We ran HSE06 on K at the La position (K<sub>La</sub>) (next to 8 Ge and 4 Pt) in PtLa<sub>2</sub>Ge<sub>3</sub> [Pmm2, no. 25] (site fraction 1/8) and found that its substitution energy is 2.85 eV.
When a neutral K vacancy (V<sub>K</sub>) in KB<sub>2</sub>TaO<sub>6</sub> [Pmn2<sub>1</sub>, no. 31] (40-atom host supercell) is calculated with AM05, the total spin moment per cell is 0.986 Bohr magnetons and the maximum local spin moment is 0.108 Bohr magnetons.